Calculated properties

Calculations on selenium incorporated on the iodine sublattice in La₅Sn₃I (#193) (1 of 4 replaced) with DFT-PBEsol yield an average DOS within approximately ±0.4 eV of the Fermi level of 0.859 states/eV per atom. Calculations on iron incorporated on the nickel sublattice in Ir₂CoNi (#139) (1 of 8 replaced) with DFT-PBEsol yield an average DOS within approximately ±0.4 eV of the Fermi level of 1.407 states/eV per atom, a DOS spin polarization near EF of -7.79 %, a total magnetic moment per cell of 7.875 μ_B and a largest local magnetic moment (spin contribution) of 2.040 μ_B. Calculations on Te substituting for S in Sc4PSe2S (P2/m) (1 in 4) with DFT-r2SCAN yield an average DOS within approximately ±0.4 eV of the Fermi level of 0.467 states/eV per atom. With DFT-r2SCAN, we obtain for Ir₄Ag₃ (#69) an average DOS within approximately ±0.4 eV of the Fermi level of 0.678 states/eV per atom. With WC, we obtain for a neutral yttrium monovacancy in YFe₂GeP (#107) (25-atom supercell) (remark: doubtful: the average over energy may be far from the value at the Fermi level itself, and can even change the other way) an average DOS within approximately ±0.4 eV of the Fermi level of 0.780 states/eV per atom. Calculations on a neutral As-on-Ga antisite (next to 2 As and 2 P) in Ga4NPAs2 (Amm2) (32-atom cell) with DFT-PBEsol yield an average DOS within approximately ±0.4 eV of the Fermi level of 0.087 states/eV per atom. With DFT-PBEsol, we obtain for BaSrUCoO6 (F-43m) (remark: doubtful) an average DOS within approximately ±0.4 eV of the Fermi level of 0.532 states/eV per atom, a DOS spin polarization near EF of -53.21 % and a largest local magnetic moment (spin contribution) of 2.386 μ_B. With r²SCAN+rVV10, we obtain for lutetium incorporated on the scandium sublattice (12-fold site) in Sc₃Rh (#62) (1 of 24 replaced) an average DOS within approximately ±0.4 eV of the Fermi level of 0.912 states/eV per atom. With SCAN, we obtain for CoIrPd₆Zn₈ (#139) an average DOS within approximately ±0.4 eV of the Fermi level of 0.334 states/eV per atom. Calculations on lead incorporated on the niobium sublattice in HfNb₂Mo (#123) (1 of 16 replaced) with DFT-HSE06 yield an average DOS within approximately ±0.4 eV of the Fermi level of 0.827 states/eV per atom. With DFT-PBEsol, we obtain for Fe substituting for Rh (next to 6 Rh and 6 Ru) in Ru4Rh3Ni (P-6m2) (16.7% Fe) an average DOS within approximately ±0.4 eV of the Fermi level of 1.215 states/eV per atom. With DFT-r2SCAN, we obtain for carbon incorporated on the nitrogen sublattice in ZrTiN (#31) (1 of 8 replaced) an average DOS within approximately ±0.4 eV of the Fermi level of 0.506 states/eV per atom. Calculations on Sb substituting for Ge in La3Pt3Ge (P-1) (1 in 4) with MS0 yield an average DOS within approximately ±0.4 eV of the Fermi level of 0.678 states/eV per atom. Calculations on copper incorporated on the palladium sublattice in L12 FePd₃ (1 of 24 replaced) with DFT-r2SCAN yield an average DOS within approximately ±0.4 eV of the Fermi level of 0.731 states/eV per atom, a DOS spin polarization near EF of -46.60 %, a total magnetic moment per cell of 34.94 μ_B and a largest local magnetic moment (spin contribution) of 3.490 μ_B. With DFT-HSE06, we obtain for iron incorporated on the tantalum sublattice (site 3 of 3) in alpha-Ta₅Si₃ (10% Fe-doped) an average DOS within approximately ±0.4 eV of the Fermi level of 0.279 states/eV per atom, a DOS spin polarization near EF of 3.60 %, a total magnetic moment per cell of 3.598 μ_B and a largest local magnetic moment (spin contribution) of 3.336 μ_B. Calculations on molybdenum incorporated on the tungsten sublattice (site 2 of 4) in W₄Ni₃ (#1) (1 of 16 replaced) with DFT-HSE06 yield an average DOS within approximately ±0.4 eV of the Fermi level of 0.618 states/eV per atom.